Simulation summary

At the r²SCAN+U level, InWO4 in #65 shows a me* of 1.50 m_e.